Formula  Space group  Functional  Magnetic moment [Bohr magnetons per atom]
NiPd$_{2}$  I4/mmm  r²SCAN  0.54
Gd3BiRh4O14  R-3m  r²SCAN  1.06
Cs$_{3}$U$_{2}$Ge$_{2}$O$_{11}$  P2$_{1}$/c  r2SCAN+U  0.06
Ti$_{2}$FeCoSb$_{2}$  P$\bar{4}$m2  r²SCAN  0.00
Ra$_{2}$CuAmO$_{6}$  I4/mmm  r2SCAN+U  0.00
Na$_{3}$VSi$_{4}$O$_{11}$·H$_{2}$O  P$\bar{1}$  r2SCAN+U  0.09
VCoIr$_{2}$  P4/mmm  r²SCAN  0.00
CuCrZrS$_{4}$  Cm  r²SCAN  0.00
La16Co5Ir3  Cm  r²SCAN  0.08
CsCdNpSe$_{3}$  Cmcm  r2SCAN+rVV10  0.67
MgMn$_{6}$(PO$_{4}$)$_{6}$  P1  r2SCAN+U  0.70
TlCuPO4  C2/c  r2SCAN+U  0.00